InGaSb2 (P3m1), -1.5% uniaxial strain along [0001] by HSE (remark: doubtful: the k-points may have missed a band edge, or a crossing of bands) → computed band gap 0.19 eV [lab value: unstrained Ga0.5In0.5Sb (alloy, F-43m): band gap 0.34 eV]